{"compound": "Ru2GaAs", "space_group": "P4/mmm", "method": "DFT (r2SCAN)", "nearest-neighbour bond length d(Ru–As) [angstrom]": 2.59, "nearest-neighbour bond length d(Ru–Ga) [angstrom]": 2.63}
{"compound": "Rb2AuI5", "space_group": "I4mm", "method": "r2SCAN+rVV10", "nearest-neighbour bond length d(Au–I) [angstrom]": 2.69, "nearest-neighbour bond length d(Rb–I) [angstrom]": 3.80}
{"compound": "BaNiFeF7", "space_group": "Cc", "method": "r2SCAN+U", "nearest-neighbour bond length d(Fe–F) [angstrom]": 1.88, "nearest-neighbour bond length d(Ni–F) [angstrom]": 1.93, "nearest-neighbour bond length d(Ba–F) [angstrom]": 2.61}
{"compound": "AlCrS3", "space_group": "Pnma", "method": "DFT (r2SCAN)", "nearest-neighbour bond length d(Al–S) [angstrom]": 2.23, "nearest-neighbour bond length d(Cr–S) [angstrom]": 2.42}